DFT results

rSCAN gives phosphorus at the oxygen position in Bi2O2Te in I4/mmm (25% P-doped) (remark: doubtful) a density of states within about 0.4 eV of the Fermi level of 0.380 states/eV per atom.
r2SCAN+D3(BJ) predicts that Zr2SnPtS8 in C2/m has a mean electron mass of 0.53 m_e.
LDA gives a neutral arsenic monovacancy in LiBeAs in P4/nmm (48-atom supercell) a theoretical widest gap near the Fermi level of 0.875 eV and a theoretical gap between filled and empty levels of 0.000 eV.
GGA-PBE predicts that SnSi5Ge5C in Cm has an energy of mixing from SnSi5Ge6 and SnSi5C6 in the Cm structure of 95.28 meV/atom.
In experiments on Ca (Fm-3m), the work function is 2.87 eV (photoelectric). GGA-PBEsol gives the alpha-Ca (1 1 0) surface (thickness t = 9.8 Å) a work function of 2.54 eV.
PBE+D3(BJ) gives a sheet of 3R-MoSSe in R3m (1 layer) (remark: doubtful) an electron affinity of 3.58 eV.
LDA+SOC predicts that a two-dimensional (2D) nanosheet of BiSbTe2Se in R3m (1-layer) (remark: doubtful) has an ionization energy of 5.69 eV.
GGA-PBE gives a (11-20)-oriented slab of In2GaAs3 (~11 Å slab cut parallel to the {110} planes of the cubic parent structure) a theoretical smallest direct gap of 0.661 eV.